Computed values

LDA on r²SCAN+rVV10 geometries predicts that a shorted capacitor of polar (Pca21) Hf0.5Zr0.5O2 (001) between Si-ended CoSi2(001) electrodes (8 cation planes thick, ordered alloy, fluorite-type CoSi2 strained to fit the film, abrupt single-domain model, polarization counted from cubic fluorite, with 1/2 F added for each outermost cation at its top interface, polarized away from the top interface) (remark: not checked against measurements; the electrode is strained by up to 5.1%; an electrode reconstructed) has a change in electron barrier height at the top interface relative to the stoichiometric interface of -0.01 eV.
PBEsol on r²SCAN+rVV10 geometries gives a shorted capacitor of polar (Pca21) HfO2 (001) between Ti-ended TiN(111) electrodes (8 cation planes thick, rock-salt TiN strained to fit the film, abrupt single-domain model, polarization counted from cubic fluorite, with 1/2 F added for each outermost cation at its top interface, polarized away from the top interface) (remark: not checked against measurements) a change in electron barrier height at the top interface relative to the stoichiometric interface of 0.16 eV.
RPBE on r²SCAN+rVV10 geometries predicts that a shorted thin-film capacitor of wurtzite-structured Al$_{0.67}$Sc$_{0.33}$N(0001) with Ti-terminated TiN(111) as top and bottom electrodes (8 cation planes thick, ordered alloy with zigzag chains of the rarer cation, rock-salt TiN strained to fit the film, abrupt single-domain model, with 1/3 N removed and 1/3 O added for each outermost cation at its top interface, polarized away from the top interface) (remark: not checked against measurements; the electrode is strained by up to 5.6%) has a change in electron barrier height at the top interface relative to the stoichiometric interface of -0.31 eV.
LDA on r²SCAN+rVV10 geometries predicts that a shorted metal-ferroelectric-metal structure of Pca2_1 Hf$_{0.5}$Zr$_{0.5}$O$_2$(001) with Mo(110) as top and bottom electrodes (monodomain layer 8 cation planes thick, ordered cation sublattice, abrupt junctions, bcc Mo strained to be commensurate with the layer, P measured from cubic fluorite, N-rich upper interface (1/2 extra per outermost cation), polarized toward it) (remark: not checked against measurements) has a change in electron barrier height at the top interface relative to the stoichiometric interface of 0.22 eV.
TASK on r²SCAN+rVV10 geometries predicts that a shorted metal-ferroelectric-metal structure of Pca2_1 ZrO$_2$(001) with W(110) as top and bottom electrodes (8 cation planes thick, bcc W strained to fit the film, abrupt single-domain model, polarization counted from cubic fluorite, with 1/2 N added for each outermost cation at its top interface, polarized away from the top interface) (remark: not checked against measurements) has a change in electron barrier height at the top interface relative to the stoichiometric interface of -0.07 eV.
r²SCAN+rVV10 gives a polar o-phase (Pca21) Hf$_{0.5}$Zr$_{0.5}$O$_2$ (111) layer between two grounded Ir (111) contacts (6 cation planes thick, ordered alloy, fcc Ir strained to fit the film, abrupt single-domain model, polarization counted from cubic fluorite, with 1/2 N added for each outermost cation at its top interface, polarized toward the top interface) (remark: not checked against measurements) a change in electron barrier height at the top interface relative to the stoichiometric interface of 0.02 eV.
r²SCAN+rVV10 gives a shorted metal-ferroelectric-metal structure of Pca2_1 ZrO$_2$(001) with Mo(110) as top and bottom electrodes (8-cation-layer film, bcc Mo coherently strained to the film, atomically sharp interfaces, monodomain, polarization referenced to cubic fluorite, top interface: −1/2 O and +1/2 N per outermost cation, polarization toward the top interface) (remark: not checked against measurements) a change in electron barrier height at the top interface relative to the stoichiometric interface of -0.78 eV.
r²SCAN+rVV10 gives a ferroelectric Pca2_1 Hf$_{0.5}$Zr$_{0.5}$O$_2$(001) film sandwiched between O-terminated RuO$_2$(100) electrodes under short-circuit conditions (8 cation planes thick, ordered alloy, rutile RuO2 strained to fit the film, abrupt single-domain model, polarization counted from cubic fluorite, with 1 O added for each outermost cation at its top interface, polarized away from the top interface) (remark: not checked against measurements; sensitive to spin; sensitive to spin in the reference capacitor; the reference film became distorted at an interface) a change in electron barrier height at the top interface relative to the stoichiometric interface of 0.21 eV.
r²SCAN+rVV10 gives a short-circuited metal-insulator-metal stack (metal: Pt(111), insulator: wurtzite AlN(0001)) (8 cation planes thick, fcc Pt strained to fit the film, single domain, with 1/3 O added for each outermost cation at its top interface, polarized away from the top interface) (remark: not checked against measurements; an electrode reconstructed; an interface reacted; an electrode reconstructed in the reference capacitor) a change in electron barrier height at the top interface relative to the stoichiometric interface of -0.16 eV.
r²SCAN+rVV10 gives a short-circuited metal-insulator-metal stack (metal: Mo(110), insulator: wurtzite Al$_{0.67}$Sc$_{0.33}$N(0001)) (8 cation planes thick, ordered alloy with zigzag chains of the rarer cation, bcc Mo strained to fit the film, abrupt single-domain model, with 1/3 N removed for each outermost cation at its top interface, polarized toward the top interface) (remark: not checked against measurements) a change in electron barrier height at the top interface relative to the stoichiometric interface of -0.40 eV.
LDA on r²SCAN+rVV10 geometries gives a shorted capacitor of polar (Pca21) Hf0.5Zr0.5O2 (111) between Ru(0001) electrodes (6 cation planes thick, ordered alloy, hcp Ru strained to fit the film, abrupt single-domain model, polarization counted from cubic fluorite, with Sn in place of all the outermost cations at its top interface, polarized toward the top interface) (remark: not checked against measurements) a change in electron barrier height at the top interface relative to the stoichiometric interface of 0.18 eV.
LDA on r²SCAN+rVV10 geometries gives a shorted capacitor of polar (Pca21) Hf0.5Zr0.5O2 (001) between W(110) electrodes (8 cation planes thick, ordered alloy, bcc W strained to fit the film, abrupt single-domain model, polarization counted from cubic fluorite, with Hf in place of all the outermost cations at its top interface, polarized toward the top interface) (remark: not checked against measurements) a change in electron barrier height at the top interface relative to the stoichiometric interface of -0.05 eV.
LDA on r²SCAN+rVV10 geometries gives a shorted capacitor of polar (Pca21) Hf0.5Zr0.5O2 (001) between O-ended IrO2(100) electrodes (8 cation planes thick, ordered alloy, rutile IrO2 strained to fit the film, abrupt single-domain model, polarization counted from cubic fluorite, with 1 O added for each outermost cation at its top interface, polarized away from the top interface) (remark: not checked against measurements; the film became distorted at an interface; the reference film became distorted at an interface) a change in electron barrier height at the top interface relative to the stoichiometric interface of 0.26 eV.
PBEsol on r²SCAN+rVV10 geometries predicts that a polar o-phase (Pca21) Hf$_{0.5}$Zr$_{0.5}$O$_2$ (111) layer between two grounded Rh (111) contacts (6 cation planes thick, ordered alloy, fcc Rh strained to fit the film, abrupt single-domain model, polarization counted from cubic fluorite, with 1/2 H added for each outermost cation at its top interface, polarized toward the top interface) (remark: not checked against measurements) has a change in electron barrier height at the top interface relative to the stoichiometric interface of 0.01 eV.
RPBE on r²SCAN+rVV10 geometries gives a shorted capacitor of polar (Pca21) Hf0.5Zr0.5O2 (111) between Pt(111) electrodes (6 cation planes thick, ordered alloy, fcc Pt strained to fit the film, abrupt single-domain model, polarization counted from cubic fluorite, with 1 O added for each outermost cation at its top interface, polarized toward the top interface) (remark: not checked against measurements; an electrode reconstructed; an electrode reconstructed in the reference capacitor) a change in electron barrier height at the top interface relative to the stoichiometric interface of 0.87 eV.
RPBE on r²SCAN+rVV10 geometries predicts that a shorted metal-ferroelectric-metal structure of Pca2_1 HfO$_2$(001) with Mo(110) as top and bottom electrodes (8 cation planes thick, bcc Mo strained to fit the film, abrupt single-domain model, polarization counted from cubic fluorite, with 1/2 O added for each outermost cation at its top interface, polarized toward the top interface) (remark: not checked against measurements) has a change in electron barrier height at the top interface relative to the stoichiometric interface of -0.66 eV.
LDA on r²SCAN+rVV10 geometries predicts that a RuAl(110)/Pca2_1-Hf$_{0.5}$Zr$_{0.5}$O$_2$(001)/RuAl(110) heterostructure under short-circuit boundary conditions (8 cation planes thick, ordered alloy, CsCl-type RuAl strained to fit the film, abrupt single-domain model, polarization counted from cubic fluorite, with 1 O added for each outermost cation at its top interface, polarized toward the top interface) (remark: not checked against measurements) has a change in electron barrier height at the top interface relative to the stoichiometric interface of -0.10 eV.